DFT results

Q: What does WC give for orthorhombic AsNbPTa in Imm2 (shear strain of +4.5% between the [001] and [010] directions) (remark: doubtful)?
A: The DOS within ~0.2 eV of EF is 0.128 states/eV per atom.